At the N12 level, Ru4 Ta3 Zn1 (space group No. 166) shows an average volume per atom of 14.9 A^3/atom.
At the PBEsol level, Ca1 O4 Ru1 (space group No. 141) shows an average volume per atom of 14.6 A^3/atom.